DFT results

ordered Sn0.375Si0.625 (space group I-42m)
functional: DFT (PBEsol)
bulk modulus B: 69 GPa

K2SrMg2S4 (space group C2/m)
functional: MACE-MPA-0 (machine-learned potential)
cell volume per atom: 28 Å3/atom

InGa2AlAs4 (space group P-42m)
functional: r2SCAN+D4
remark: doubtful
average high-frequency dielectric constant: 10.89
direction-averaged n(0): 3.300

KNa2VO4 (space group I-42m)
functional: DFT (r2SCAN)
cell volume per atom: 15 Å3/atom

InSb3SeTe5 (space group R3m)
functional: vdW-DF2
formation energy: -0.2 eV per atom

α-Ti (space group P6_3/mmc), under uniaxial strain of -1% in the [11-20] direction
functional: DFT (r2SCAN)
cell parameter along the c axis: 4.646 Å
density: 4.613 g/cm3
mean nearest-neighbour distance: 2.865 Å
minimum distance from Ti to its nearest neighbors: 2.865 Å
largest Ti–ligand distance in the first coordination shell: 2.937 Å
avg. transverse strain εT: 0.304 %
measured: unstrained Ti (P63/mmc): a = 2.95, c = 4.72 Å; unstrained Ti (α, hexagonal close-packed, P63/mmc): density = 4.51 g/cm³ (298 K)

Sn5S2SeTe2 (space group C2/m)
functional: hybrid DFT (HSE06)
cell volume per atom: 28 Å3/atom

Ba2AlBiO6 (space group Fm-3m)
functional: vdW-DF2
formation energy: -2.5 eV per atom

La3InS (space group Pm-3m)
functional: PET-OMat-S (machine-learned potential)
cell volume per atom: 33 Å3/atom

NbTiMoS6 (space group P3m1)
functional: HSE06+D3(BJ)
theoretical bandgap energy: 0.0 eV

In2Te (space group Cmcm), +2% (100) biaxial strain, out-of-plane dimension fixed
functional: DFT (PBEsol)
N(E) within ~0.2 eV of EF: 0.415 states/eV per atom
strain energy per atom: 5.033 meV atom⁻¹
average in-plane stress (tensile positive): 1.317 GPa

Cs2TeBr4I2 (space group C2/m)
functional: DFT (LDA)
remark: doubtful
harmonic average of the effective mass of holes over crystal directions: 1.500 m_e

MoGeAs (space group P4/nmm), on the lattice of NbGeAs
functional: DFT (PBEsol)
c-axis resistivity–mean free path product: 14.28 10⁻¹⁶ Ω m²

TaSi2C3 (space group P3m1), fixed TiSi2C3 cell
functional: DFT (r2SCAN)
mean nearest-neighbour distance: 1.906 Å
avg. NN distance at the Ta site (4 neighbors): 2.049 Å

Li2GeO3 (space group Cc)
functional: DFT (PBEsol)
static εr: 7
measured: Li2GeO3 (Cmc21): static permittivity = 9.5

ordered HgS0.5Se0.5 (space group P3m1)
functional: DFT (r2SCAN)
ΔE relative to I-42d: 7.80 meV atom⁻¹